Relaxed structures from a DFT study of In at the Σ9 (111)/(-1-15)[1-10] asymmetric tilt grain boundary in fcc Cu

They can include metastable forms and reference structures, such as a clean host or a free molecule. Learned potentials proposed many of the starting structures, and made any amorphous part.

A slab (215 Cu and 1 In atoms), relaxed in r2SCAN with the first 36 atoms held:
216
Lattice="7.5851 0 0 0 13.1378 0 0 0 36.36" pbc="T T F"
Cu 0.634 2.524 16.839
Cu 3.162 2.524 16.839
Cu 5.69 2.524 16.839
Cu 1.898 9.424 17.022
Cu 4.426 9.424 17.022
Cu 6.955 9.424 17.022
Cu 0.634 4.901 17.358
Cu 3.162 4.901 17.358
Cu 5.69 4.901 17.358
Cu 0.634 11.555 17.568
Cu 3.162 11.555 17.568
Cu 5.69 11.555 17.568
Cu 1.898 0.599 17.704
Cu 4.426 0.599 17.704
Cu 6.955 0.599 17.704
Cu 0.634 7.413 17.713
Cu 3.162 7.413 17.713
Cu 5.69 7.413 17.713
Cu 1.898 3.541 19.184
Cu 4.426 3.541 19.184
Cu 6.955 3.541 19.184
Cu 0.634 10.026 19.457
Cu 3.162 10.026 19.457
Cu 5.69 10.026 19.457
Cu 0.634 1.389 19.61
Cu 3.162 1.389 19.61
Cu 5.69 1.389 19.61
Cu 0.634 5.734 19.612
Cu 3.162 5.734 19.612
Cu 5.69 5.734 19.612
Cu 1.898 12.249 19.642
Cu 4.426 12.249 19.642
Cu 6.955 12.249 19.642
Cu 1.898 7.91 19.709
Cu 4.426 7.91 19.709
Cu 6.955 7.91 19.709
In 1.92 11.889 6.006
Cu 0.65 5.729 6.537
Cu 3.179 5.729 6.536
Cu 5.707 5.719 6.538
Cu 4.49 11.895 6.476
Cu 6.935 11.895 6.477
Cu 1.911 7.931 6.801
Cu 4.443 7.923 6.806
Cu 6.964 7.924 6.805
Cu 1.921 1.327 7.049
Cu 4.45 1.252 7.039
Cu 6.977 1.253 7.04
Cu 1.913 3.794 7.625
Cu 4.44 3.767 7.612
Cu 6.972 3.767 7.611
Cu 0.643 10.037 7.57
Cu 3.196 10.037 7.57
Cu 5.712 10.041 7.577
Cu 0.66 12.71 8.377
Cu 3.175 12.71 8.377
Cu 5.71 12.704 8.398
Cu 1.915 6.173 8.548
Cu 4.443 6.161 8.547
Cu 6.972 6.161 8.547
Cu 5.708 2.048 9.012
Cu 0.647 2.054 9.018
Cu 3.184 2.054 9.018
Cu 4.448 8.549 9.159
Cu 6.973 8.549 9.159
Cu 1.918 8.561 9.154
Cu 1.915 10.973 9.658
Cu 4.438 10.966 9.672
Cu 6.976 10.966 9.672
Cu 0.648 4.421 9.781
Cu 3.176 4.422 9.781
Cu 5.705 4.416 9.777
Cu 1.913 0.308 10.418
Cu 4.444 0.308 10.429
Cu 6.968 0.309 10.43
Cu 0.651 6.889 10.577
Cu 3.177 6.889 10.576
Cu 5.707 6.883 10.577
Cu 1.91 2.714 11.118
Cu 4.439 2.713 11.117
Cu 6.966 2.714 11.117
Cu 0.649 9.303 11.182
Cu 3.173 9.303 11.182
Cu 5.704 9.302 11.18
Cu 0.646 11.706 11.743
Cu 3.168 11.706 11.743
Cu 5.699 11.707 11.737
Cu 1.907 5.149 11.838
Cu 4.435 5.148 11.836
Cu 6.964 5.147 11.836
Cu 0.642 1.03 12.505
Cu 3.17 1.03 12.505
Cu 5.699 1.034 12.516
Cu 1.909 7.624 12.658
Cu 4.437 7.626 12.655
Cu 6.965 7.626 12.654
Cu 0.641 3.452 13.187
Cu 3.17 3.452 13.187
Cu 5.698 3.454 13.188
Cu 1.904 10.012 13.235
Cu 4.434 10.014 13.232
Cu 6.959 10.014 13.232
Cu 1.902 12.432 13.774
Cu 4.431 12.431 13.767
Cu 6.959 12.431 13.767
Cu 0.639 5.858 13.873
Cu 3.169 5.858 13.873
Cu 5.697 5.86 13.872
Cu 1.904 1.81 14.593
Cu 4.432 1.811 14.596
Cu 6.962 1.812 14.596
Cu 0.639 8.386 14.807
Cu 3.17 8.386 14.808
Cu 5.697 8.386 14.81
Cu 1.901 4.142 15.294
Cu 4.43 4.142 15.295
Cu 6.957 4.142 15.295
Cu 0.631 10.786 15.258
Cu 3.162 10.786 15.259
Cu 5.689 10.785 15.261
Cu 0.637 0.057 15.725
Cu 3.168 0.057 15.725
Cu 5.695 0.057 15.724
Cu 1.901 6.535 15.862
Cu 4.429 6.534 15.863
Cu 6.957 6.535 15.863
Cu 0.639 2.892 21.511
Cu 3.167 2.892 21.511
Cu 5.695 2.893 21.51
Cu 1.903 0.659 21.646
Cu 4.431 0.659 21.645
Cu 6.96 0.659 21.645
Cu 1.903 5.022 21.62
Cu 4.431 5.022 21.621
Cu 6.959 5.022 21.62
Cu 1.905 9.426 21.642
Cu 4.433 9.426 21.642
Cu 6.961 9.426 21.642
Cu 0.638 7.207 21.716
Cu 3.167 7.207 21.716
Cu 5.695 7.206 21.716
Cu 0.64 11.579 21.663
Cu 3.167 11.579 21.663
Cu 5.696 11.579 21.662
Cu 1.912 2.145 23.637
Cu 4.441 2.145 23.636
Cu 6.969 2.145 23.636
Cu 0.646 4.311 23.67
Cu 3.175 4.311 23.67
Cu 5.703 4.311 23.671
Cu 1.91 6.49 23.738
Cu 4.438 6.49 23.739
Cu 6.966 6.49 23.738
Cu 0.647 8.695 23.722
Cu 3.175 8.695 23.722
Cu 5.704 8.694 23.722
Cu 1.911 10.879 23.723
Cu 4.439 10.879 23.722
Cu 6.968 10.879 23.722
Cu 0.647 13.074 23.698
Cu 3.175 13.074 23.698
Cu 5.704 13.074 23.697
Cu 0.646 1.408 25.726
Cu 3.175 1.408 25.726
Cu 5.703 1.408 25.726
Cu 1.911 3.59 25.738
Cu 4.439 3.59 25.738
Cu 6.968 3.59 25.738
Cu 0.647 5.768 25.782
Cu 3.175 5.768 25.781
Cu 5.704 5.768 25.782
Cu 1.911 7.963 25.786
Cu 4.44 7.963 25.786
Cu 6.968 7.963 25.786
Cu 0.646 10.155 25.783
Cu 3.175 10.155 25.784
Cu 5.703 10.155 25.783
Cu 1.91 12.35 25.768
Cu 4.438 12.35 25.767
Cu 6.967 12.35 25.767
Cu 1.921 0.683 27.8
Cu 4.449 0.683 27.8
Cu 6.977 0.683 27.8
Cu 0.655 2.867 27.798
Cu 3.184 2.867 27.798
Cu 5.712 2.867 27.798
Cu 1.92 5.049 27.828
Cu 4.448 5.049 27.828
Cu 6.976 5.049 27.828
Cu 0.656 7.24 27.841
Cu 3.185 7.24 27.841
Cu 5.713 7.24 27.841
Cu 1.92 9.431 27.84
Cu 4.448 9.431 27.84
Cu 6.976 9.432 27.84
Cu 0.656 11.624 27.827
Cu 3.184 11.624 27.827
Cu 5.713 11.624 27.827
Cu 1.924 2.14 29.845
Cu 4.453 2.14 29.845
Cu 6.981 2.14 29.845
Cu 0.659 4.322 29.863
Cu 3.188 4.322 29.863
Cu 5.716 4.322 29.863
Cu 1.924 6.512 29.88
Cu 4.453 6.512 29.879
Cu 6.981 6.512 29.88
Cu 0.659 8.705 29.882
Cu 3.188 8.705 29.882
Cu 5.716 8.705 29.882
Cu 1.924 10.9 29.872
Cu 4.452 10.9 29.872
Cu 6.981 10.9 29.872
Cu 0.66 13.093 29.851
Cu 3.189 13.093 29.851
Cu 5.717 13.093 29.851

A slab (215 Cu and 1 In atoms), relaxed in r2SCAN with the first 36 atoms held:
216
Lattice="7.5851 0 0 0 13.1378 0 0 0 36.36" pbc="T T F"
Cu 0.634 2.524 16.839
Cu 3.162 2.524 16.839
Cu 5.69 2.524 16.839
Cu 1.898 9.424 17.022
Cu 4.426 9.424 17.022
Cu 6.955 9.424 17.022
Cu 0.634 4.901 17.358
Cu 3.162 4.901 17.358
Cu 5.69 4.901 17.358
Cu 0.634 11.555 17.568
Cu 3.162 11.555 17.568
Cu 5.69 11.555 17.568
Cu 1.898 0.599 17.704
Cu 4.426 0.599 17.704
Cu 6.955 0.599 17.704
Cu 0.634 7.413 17.713
Cu 3.162 7.413 17.713
Cu 5.69 7.413 17.713
Cu 1.898 3.541 19.184
Cu 4.426 3.541 19.184
Cu 6.955 3.541 19.184
Cu 0.634 10.026 19.457
Cu 3.162 10.026 19.457
Cu 5.69 10.026 19.457
Cu 0.634 1.389 19.61
Cu 3.162 1.389 19.61
Cu 5.69 1.389 19.61
Cu 0.634 5.734 19.612
Cu 3.162 5.734 19.612
Cu 5.69 5.734 19.612
Cu 1.898 12.249 19.642
Cu 4.426 12.249 19.642
Cu 6.955 12.249 19.642
Cu 1.898 7.91 19.709
Cu 4.426 7.91 19.709
Cu 6.955 7.91 19.709
In 0.646 5.634 6.069
Cu 3.218 5.736 6.516
Cu 5.663 5.736 6.516
Cu 1.916 11.901 6.495
Cu 4.444 11.91 6.494
Cu 6.972 11.901 6.496
Cu 1.925 7.983 6.791
Cu 4.434 7.952 6.808
Cu 6.943 7.984 6.791
Cu 1.918 1.243 7.047
Cu 6.975 1.244 7.046
Cu 4.446 1.257 7.051
Cu 1.93 3.737 7.611
Cu 6.953 3.737 7.611
Cu 4.441 3.77 7.617
Cu 0.652 10.063 7.579
Cu 3.184 10.07 7.584
Cu 5.704 10.071 7.584
Cu 0.651 12.698 8.4
Cu 3.179 12.702 8.4
Cu 5.707 12.702 8.399
Cu 1.909 6.166 8.525
Cu 4.442 6.171 8.548
Cu 6.977 6.167 8.524
Cu 0.65 2.041 9.019
Cu 3.18 2.043 9.023
Cu 5.705 2.043 9.023
Cu 1.918 8.551 9.146
Cu 6.976 8.552 9.146
Cu 4.447 8.56 9.156
Cu 1.912 10.961 9.694
Cu 4.441 10.967 9.697
Cu 6.97 10.962 9.694
Cu 0.647 4.422 9.751
Cu 3.173 4.42 9.767
Cu 5.708 4.421 9.766
Cu 1.911 0.303 10.434
Cu 4.441 0.304 10.435
Cu 6.969 0.303 10.434
Cu 0.649 6.883 10.563
Cu 3.179 6.888 10.576
Cu 5.705 6.888 10.576
Cu 1.907 2.718 11.114
Cu 4.438 2.717 11.117
Cu 6.968 2.718 11.114
Cu 0.647 9.292 11.182
Cu 3.174 9.296 11.183
Cu 5.706 9.296 11.183
Cu 1.905 5.147 11.827
Cu 4.436 5.147 11.823
Cu 6.967 5.147 11.828
Cu 0.642 11.703 11.757
Cu 3.169 11.705 11.757
Cu 5.699 11.704 11.758
Cu 0.642 1.033 12.51
Cu 3.169 1.035 12.509
Cu 5.699 1.034 12.51
Cu 1.908 7.619 12.654
Cu 4.436 7.624 12.663
Cu 6.965 7.619 12.654
Cu 0.641 3.452 13.186
Cu 3.169 3.454 13.184
Cu 5.697 3.454 13.185
Cu 1.904 10.009 13.234
Cu 4.432 10.011 13.233
Cu 6.96 10.009 13.234
Cu 1.901 12.434 13.775
Cu 4.43 12.435 13.774
Cu 6.959 12.433 13.775
Cu 0.639 5.855 13.872
Cu 3.168 5.855 13.867
Cu 5.696 5.855 13.868
Cu 1.904 1.813 14.596
Cu 4.432 1.813 14.596
Cu 6.96 1.812 14.595
Cu 0.64 8.383 14.807
Cu 3.168 8.385 14.81
Cu 5.697 8.385 14.811
Cu 1.901 4.141 15.294
Cu 4.429 4.141 15.294
Cu 6.957 4.141 15.294
Cu 0.632 10.784 15.259
Cu 3.161 10.785 15.259
Cu 5.688 10.785 15.259
Cu 0.638 0.059 15.726
Cu 3.166 0.058 15.726
Cu 5.694 0.058 15.727
Cu 1.901 6.534 15.861
Cu 4.428 6.533 15.86
Cu 6.956 6.534 15.861
Cu 0.639 2.892 21.511
Cu 3.168 2.892 21.511
Cu 5.696 2.892 21.511
Cu 1.903 0.658 21.646
Cu 4.432 0.658 21.645
Cu 6.96 0.658 21.645
Cu 1.903 5.021 21.621
Cu 4.432 5.021 21.62
Cu 6.96 5.021 21.62
Cu 1.904 9.426 21.643
Cu 4.432 9.426 21.643
Cu 6.961 9.426 21.643
Cu 0.639 7.206 21.717
Cu 3.167 7.206 21.716
Cu 5.696 7.206 21.716
Cu 0.639 11.579 21.662
Cu 3.167 11.579 21.663
Cu 5.696 11.579 21.663
Cu 1.913 2.144 23.638
Cu 4.441 2.144 23.637
Cu 6.969 2.144 23.638
Cu 0.647 4.31 23.672
Cu 3.175 4.31 23.671
Cu 5.704 4.31 23.671
Cu 1.91 6.488 23.739
Cu 4.439 6.488 23.739
Cu 6.967 6.489 23.739
Cu 0.647 8.694 23.723
Cu 3.176 8.694 23.723
Cu 5.704 8.694 23.722
Cu 1.911 10.879 23.722
Cu 4.439 10.879 23.722
Cu 6.968 10.879 23.722
Cu 0.647 13.073 23.698
Cu 3.176 13.073 23.699
Cu 5.704 13.073 23.699
Cu 0.647 1.406 25.727
Cu 3.176 1.406 25.727
Cu 5.704 1.407 25.728
Cu 1.911 3.588 25.739
Cu 4.439 3.588 25.739
Cu 6.968 3.588 25.739
Cu 0.647 5.766 25.782
Cu 3.175 5.767 25.782
Cu 5.703 5.766 25.782
Cu 1.911 7.961 25.786
Cu 4.439 7.961 25.786
Cu 6.968 7.961 25.786
Cu 0.646 10.154 25.784
Cu 3.175 10.154 25.784
Cu 5.703 10.154 25.783
Cu 1.911 12.348 25.768
Cu 4.439 12.348 25.768
Cu 6.967 12.348 25.768
Cu 1.921 0.681 27.802
Cu 4.449 0.681 27.801
Cu 6.978 0.682 27.802
Cu 0.656 2.866 27.8
Cu 3.184 2.866 27.8
Cu 5.712 2.866 27.8
Cu 1.92 5.047 27.829
Cu 4.448 5.048 27.829
Cu 6.977 5.047 27.829
Cu 0.656 7.238 27.841
Cu 3.185 7.239 27.842
Cu 5.713 7.238 27.842
Cu 1.92 9.43 27.84
Cu 4.448 9.43 27.841
Cu 6.977 9.43 27.84
Cu 0.656 11.623 27.827
Cu 3.184 11.623 27.827
Cu 5.713 11.623 27.828
Cu 1.925 2.138 29.847
Cu 4.453 2.138 29.847
Cu 6.981 2.138 29.847
Cu 0.66 4.321 29.865
Cu 3.188 4.321 29.865
Cu 5.716 4.321 29.865
Cu 1.924 6.51 29.881
Cu 4.453 6.51 29.881
Cu 6.981 6.51 29.881
Cu 0.66 8.703 29.883
Cu 3.188 8.703 29.884
Cu 5.716 8.703 29.883
Cu 1.924 10.898 29.873
Cu 4.452 10.898 29.873
Cu 6.981 10.898 29.873
Cu 0.661 13.091 29.853
Cu 3.189 13.091 29.853
Cu 5.717 13.091 29.853

A slab (215 Cu and 1 In atoms), relaxed in r2SCAN with the first 36 atoms held:
216
Lattice="7.5851 0 0 0 13.1378 0 0 0 36.36" pbc="T T F"
Cu 0.634 2.524 16.839
Cu 3.162 2.524 16.839
Cu 5.69 2.524 16.839
Cu 1.898 9.424 17.022
Cu 4.426 9.424 17.022
Cu 6.955 9.424 17.022
Cu 0.634 4.901 17.358
Cu 3.162 4.901 17.358
Cu 5.69 4.901 17.358
Cu 0.634 11.555 17.568
Cu 3.162 11.555 17.568
Cu 5.69 11.555 17.568
Cu 1.898 0.599 17.704
Cu 4.426 0.599 17.704
Cu 6.955 0.599 17.704
Cu 0.634 7.413 17.713
Cu 3.162 7.413 17.713
Cu 5.69 7.413 17.713
Cu 1.898 3.541 19.184
Cu 4.426 3.541 19.184
Cu 6.955 3.541 19.184
Cu 0.634 10.026 19.457
Cu 3.162 10.026 19.457
Cu 5.69 10.026 19.457
Cu 0.634 1.389 19.61
Cu 3.162 1.389 19.61
Cu 5.69 1.389 19.61
Cu 0.634 5.734 19.612
Cu 3.162 5.734 19.612
Cu 5.69 5.734 19.612
Cu 1.898 12.249 19.642
Cu 4.426 12.249 19.642
Cu 6.955 12.249 19.642
Cu 1.898 7.91 19.709
Cu 4.426 7.91 19.709
Cu 6.955 7.91 19.709
Cu 0.651 5.728 6.536
Cu 3.18 5.728 6.536
Cu 5.708 5.728 6.536
Cu 1.917 11.899 6.5
Cu 4.445 11.899 6.5
Cu 6.974 11.899 6.501
Cu 1.913 7.932 6.806
Cu 4.442 7.932 6.805
Cu 6.97 7.932 6.805
Cu 1.919 1.253 7.047
Cu 4.447 1.253 7.047
Cu 6.975 1.253 7.047
Cu 1.914 3.771 7.613
Cu 4.442 3.771 7.613
Cu 6.971 3.771 7.613
Cu 0.653 10.051 7.574
Cu 3.182 10.051 7.573
Cu 5.71 10.051 7.574
Cu 0.652 12.705 8.398
Cu 3.18 12.705 8.398
Cu 5.709 12.705 8.398
Cu 1.916 6.164 8.546
Cu 4.444 6.164 8.546
Cu 6.972 6.164 8.546
Cu 0.651 2.051 9.014
Cu 3.179 2.051 9.014
Cu 5.708 2.051 9.014
Cu 1.918 8.556 9.154
Cu 4.446 8.556 9.154
Cu 6.974 8.556 9.154
Cu 1.913 10.965 9.688
Cu 4.442 10.964 9.688
Cu 6.97 10.965 9.688
Cu 0.648 4.418 9.777
Cu 3.177 4.418 9.777
Cu 5.705 4.418 9.777
Cu 1.913 0.307 10.431
Cu 4.441 0.307 10.431
Cu 6.969 0.307 10.431
Cu 0.649 6.887 10.575
Cu 3.178 6.887 10.575
Cu 5.706 6.887 10.575
Cu 1.91 2.714 11.117
Cu 4.439 2.714 11.117
Cu 6.967 2.714 11.117
Cu 0.647 9.298 11.184
Cu 3.176 9.298 11.184
Cu 5.704 9.298 11.184
Cu 1.908 5.148 11.834
Cu 4.436 5.148 11.834
Cu 6.964 5.148 11.834
Cu 0.642 11.707 11.754
Cu 3.171 11.707 11.753
Cu 5.699 11.707 11.753
Cu 0.642 1.032 12.511
Cu 3.171 1.032 12.511
Cu 5.699 1.032 12.511
Cu 1.908 7.622 12.657
Cu 4.436 7.622 12.657
Cu 6.965 7.622 12.657
Cu 0.641 3.452 13.186
Cu 3.169 3.452 13.186
Cu 5.698 3.452 13.186
Cu 1.904 10.012 13.233
Cu 4.432 10.012 13.233
Cu 6.96 10.012 13.233
Cu 1.901 12.433 13.775
Cu 4.43 12.433 13.775
Cu 6.958 12.433 13.775
Cu 0.639 5.856 13.872
Cu 3.168 5.856 13.872
Cu 5.696 5.856 13.872
Cu 1.904 1.812 14.595
Cu 4.432 1.812 14.596
Cu 6.96 1.812 14.596
Cu 0.64 8.385 14.808
Cu 3.168 8.385 14.809
Cu 5.697 8.385 14.809
Cu 1.901 4.142 15.294
Cu 4.429 4.142 15.294
Cu 6.958 4.142 15.295
Cu 0.633 10.785 15.259
Cu 3.161 10.785 15.259
Cu 5.689 10.785 15.259
Cu 0.637 0.059 15.726
Cu 3.166 0.059 15.726
Cu 5.694 0.059 15.727
Cu 1.901 6.535 15.861
Cu 4.429 6.534 15.862
Cu 6.957 6.535 15.862
Cu 0.639 2.894 21.509
Cu 3.168 2.894 21.51
Cu 5.696 2.894 21.51
Cu 1.903 0.659 21.644
Cu 4.432 0.659 21.646
Cu 6.96 0.659 21.644
Cu 1.903 5.023 21.619
Cu 4.432 5.024 21.621
Cu 6.96 5.024 21.62
Cu 1.905 9.425 21.644
Cu 4.433 9.425 21.642
Cu 6.962 9.426 21.644
Cu 0.639 7.207 21.717
Cu 3.168 7.207 21.716
Cu 5.696 7.207 21.716
Cu 0.639 11.579 21.662
Cu 3.168 11.579 21.662
Cu 5.696 11.579 21.661
Cu 1.914 2.149 23.634
Cu 4.442 2.148 23.635
Cu 6.971 2.148 23.634
Cu 0.648 4.315 23.669
Cu 3.176 4.315 23.671
Cu 5.705 4.315 23.671
Cu 1.912 6.492 23.741
Cu 4.44 6.493 23.74
Cu 6.968 6.492 23.74
Cu 0.649 8.695 23.727
Cu 3.178 8.696 23.724
Cu 5.705 8.696 23.724
Cu 1.913 10.879 23.722
Cu 4.441 10.879 23.721
Cu 6.968 10.88 23.722
Cu 0.649 13.075 23.695
Cu 3.177 13.074 23.696
Cu 5.706 13.074 23.697
Cu 0.648 1.409 25.722
Cu 3.176 1.41 25.721
Cu 5.705 1.409 25.72
Cu 1.912 3.595 25.736
Cu 4.44 3.594 25.735
Cu 6.969 3.594 25.736
Cu 0.649 5.772 25.782
Cu 3.177 5.774 25.784
Cu 5.705 5.773 25.784
Cu 1.913 7.965 25.791
Cu 4.441 7.965 25.791
Cu 6.969 7.965 25.791
Cu 0.648 10.157 25.785
Cu 3.177 10.155 25.786
Cu 5.704 10.156 25.785
Cu 4.44 12.349 25.766
Cu 6.969 12.35 25.763
Cu 1.91 12.35 25.765
Cu 1.922 0.684 27.793
Cu 4.45 0.686 27.79
Cu 6.978 0.683 27.793
Cu 0.656 2.867 27.79
Cu 3.185 2.868 27.791
Cu 5.713 2.867 27.791
Cu 1.92 5.053 27.829
Cu 4.449 5.051 27.826
Cu 6.979 5.053 27.828
Cu 3.181 7.246 27.848
Cu 5.718 7.246 27.847
Cu 4.449 9.436 27.844
Cu 6.985 9.433 27.85
Cu 0.656 11.623 27.828
Cu 3.183 11.627 27.822
Cu 5.716 11.627 27.824
Cu 0.657 7.25 27.854
Cu 1.913 9.432 27.851
Cu 1.927 2.143 29.839
Cu 4.455 2.142 29.839
Cu 6.982 2.142 29.839
Cu 0.663 13.114 29.844
Cu 3.196 13.113 29.843
Cu 5.714 13.113 29.844
Cu 0.661 4.307 29.859
Cu 3.195 4.307 29.859
Cu 5.713 4.307 29.859
Cu 1.947 6.468 29.895
Cu 4.455 6.496 29.878
Cu 6.963 6.468 29.895
Cu 3.223 8.707 29.893
Cu 5.687 8.707 29.893
Cu 1.947 10.949 29.884
Cu 4.454 10.92 29.868
Cu 6.962 10.949 29.883
In 0.662 8.71 30.534

A slab (216 Cu and 1 In atoms), relaxed in r2SCAN with the first 36 atoms held:
217
Lattice="7.5851 0 0 0 13.1378 0 0 0 36.36" pbc="T T F"
Cu 0.634 2.524 16.839
Cu 3.162 2.524 16.839
Cu 5.69 2.524 16.839
Cu 1.898 9.424 17.022
Cu 4.426 9.424 17.022
Cu 6.955 9.424 17.022
Cu 0.634 4.901 17.358
Cu 3.162 4.901 17.358
Cu 5.69 4.901 17.358
Cu 0.634 11.555 17.568
Cu 3.162 11.555 17.568
Cu 5.69 11.555 17.568
Cu 1.898 0.599 17.704
Cu 4.426 0.599 17.704
Cu 6.955 0.599 17.704
Cu 0.634 7.413 17.713
Cu 3.162 7.413 17.713
Cu 5.69 7.413 17.713
Cu 1.898 3.541 19.184
Cu 4.426 3.541 19.184
Cu 6.955 3.541 19.184
Cu 0.634 10.026 19.457
Cu 3.162 10.026 19.457
Cu 5.69 10.026 19.457
Cu 0.634 1.389 19.61
Cu 3.162 1.389 19.61
Cu 5.69 1.389 19.61
Cu 0.634 5.734 19.612
Cu 3.162 5.734 19.612
Cu 5.69 5.734 19.612
Cu 1.898 12.249 19.642
Cu 4.426 12.249 19.642
Cu 6.955 12.249 19.642
Cu 1.898 7.91 19.709
Cu 4.426 7.91 19.709
Cu 6.955 7.91 19.709
In 0.658 3.149 5.437
Cu 0.651 5.696 6.489
Cu 3.176 5.718 6.51
Cu 5.711 5.719 6.511
Cu 1.918 11.901 6.491
Cu 4.447 11.902 6.495
Cu 6.975 11.901 6.491
Cu 1.908 7.927 6.796
Cu 4.44 7.922 6.795
Cu 6.973 7.928 6.796
Cu 1.922 1.262 6.995
Cu 4.448 1.258 7.035
Cu 6.974 1.262 6.996
Cu 4.444 3.764 7.617
Cu 5.71 10.05 7.562
Cu 0.654 10.052 7.564
Cu 3.184 10.051 7.564
Cu 1.964 3.79 7.673
Cu 6.924 3.79 7.67
Cu 0.653 12.714 8.387
Cu 3.178 12.714 8.388
Cu 5.712 12.713 8.388
Cu 1.911 6.173 8.535
Cu 4.444 6.157 8.528
Cu 6.977 6.173 8.535
Cu 0.652 2.041 9.03
Cu 3.179 2.04 9.017
Cu 5.71 2.04 9.017
Cu 1.918 8.558 9.145
Cu 4.447 8.555 9.144
Cu 6.975 8.557 9.145
Cu 1.914 10.967 9.678
Cu 4.442 10.966 9.68
Cu 6.97 10.966 9.678
Cu 0.649 4.421 9.774
Cu 3.186 4.426 9.795
Cu 5.698 4.426 9.794
Cu 1.914 0.303 10.427
Cu 4.442 0.302 10.428
Cu 6.969 0.303 10.427
Cu 0.65 6.891 10.572
Cu 3.18 6.886 10.567
Cu 5.705 6.887 10.566
Cu 1.912 2.715 11.123
Cu 4.438 2.711 11.118
Cu 6.965 2.716 11.123
Cu 0.647 9.301 11.176
Cu 3.176 9.297 11.175
Cu 5.705 9.298 11.175
Cu 0.642 11.704 11.749
Cu 5.699 11.704 11.75
Cu 1.906 5.151 11.832
Cu 4.436 5.155 11.846
Cu 6.966 5.151 11.832
Cu 3.171 11.704 11.751
Cu 0.642 1.031 12.506
Cu 3.171 1.031 12.51
Cu 5.698 1.031 12.51
Cu 1.909 7.624 12.652
Cu 4.437 7.623 12.651
Cu 6.965 7.623 12.652
Cu 0.641 3.455 13.19
Cu 3.171 3.454 13.19
Cu 5.696 3.455 13.19
Cu 1.904 10.012 13.231
Cu 4.433 10.011 13.231
Cu 6.962 10.011 13.231
Cu 1.902 12.433 13.772
Cu 4.431 12.431 13.774
Cu 6.959 12.432 13.772
Cu 0.64 5.859 13.872
Cu 3.165 5.86 13.873
Cu 5.699 5.861 13.872
Cu 1.904 1.812 14.592
Cu 4.432 1.812 14.598
Cu 6.961 1.812 14.593
Cu 0.64 8.386 14.808
Cu 3.17 8.384 14.806
Cu 5.696 8.384 14.806
Cu 1.902 4.143 15.296
Cu 4.43 4.143 15.298
Cu 6.957 4.143 15.296
Cu 0.633 10.787 15.258
Cu 3.161 10.784 15.257
Cu 5.691 10.784 15.257
Cu 0.638 0.059 15.726
Cu 3.166 0.058 15.726
Cu 5.695 0.058 15.726
Cu 1.9 6.535 15.863
Cu 4.429 6.533 15.86
Cu 6.958 6.535 15.863
Cu 0.64 2.892 21.511
Cu 3.168 2.892 21.51
Cu 5.696 2.892 21.511
Cu 1.903 0.658 21.645
Cu 4.432 0.658 21.645
Cu 6.96 0.658 21.645
Cu 1.903 5.022 21.62
Cu 4.431 5.021 21.62
Cu 6.96 5.022 21.62
Cu 1.903 9.425 21.642
Cu 4.432 9.425 21.642
Cu 6.96 9.426 21.642
Cu 0.638 7.206 21.715
Cu 3.166 7.206 21.716
Cu 5.695 7.206 21.716
Cu 0.639 11.579 21.663
Cu 3.167 11.579 21.663
Cu 5.696 11.579 21.662
Cu 1.912 2.144 23.637
Cu 4.44 2.144 23.637
Cu 6.969 2.144 23.637
Cu 0.646 4.31 23.671
Cu 3.175 4.31 23.67
Cu 5.703 4.31 23.67
Cu 1.91 6.489 23.738
Cu 4.438 6.488 23.738
Cu 6.967 6.489 23.738
Cu 0.647 8.694 23.722
Cu 3.175 8.694 23.722
Cu 5.704 8.694 23.722
Cu 1.911 10.879 23.721
Cu 4.439 10.879 23.722
Cu 6.967 10.879 23.721
Cu 0.647 13.074 23.698
Cu 3.175 13.073 23.698
Cu 5.704 13.073 23.697
Cu 0.647 1.407 25.727
Cu 3.175 1.407 25.726
Cu 5.704 1.407 25.726
Cu 1.911 3.588 25.738
Cu 4.439 3.588 25.738
Cu 6.967 3.588 25.738
Cu 0.647 5.767 25.782
Cu 3.175 5.767 25.781
Cu 5.704 5.767 25.781
Cu 1.911 7.962 25.786
Cu 4.44 7.962 25.785
Cu 6.968 7.962 25.786
Cu 0.647 10.154 25.783
Cu 3.175 10.154 25.783
Cu 5.703 10.154 25.783
Cu 1.911 12.348 25.767
Cu 4.439 12.348 25.767
Cu 6.967 12.348 25.767
Cu 1.921 0.682 27.8
Cu 4.449 0.682 27.8
Cu 6.977 0.682 27.8
Cu 0.655 2.866 27.798
Cu 3.184 2.866 27.798
Cu 5.712 2.866 27.798
Cu 1.92 5.048 27.828
Cu 4.448 5.048 27.828
Cu 6.977 5.048 27.828
Cu 0.656 7.239 27.84
Cu 3.185 7.239 27.84
Cu 5.713 7.239 27.84
Cu 1.92 9.43 27.84
Cu 4.448 9.43 27.839
Cu 6.976 9.43 27.84
Cu 0.656 11.623 27.826
Cu 3.184 11.623 27.826
Cu 5.713 11.623 27.826
Cu 1.924 2.139 29.845
Cu 4.453 2.139 29.845
Cu 6.981 2.138 29.845
Cu 0.66 13.092 29.85
Cu 0.66 4.321 29.863
Cu 3.188 4.321 29.863
Cu 5.716 4.321 29.863
Cu 1.924 6.511 29.879
Cu 4.453 6.511 29.879
Cu 6.981 6.511 29.879
Cu 0.66 8.704 29.882
Cu 3.188 8.704 29.881
Cu 5.716 8.704 29.882
Cu 1.924 10.898 29.871
Cu 4.453 10.898 29.871
Cu 6.981 10.898 29.872
Cu 3.189 13.092 29.85
Cu 5.717 13.091 29.851
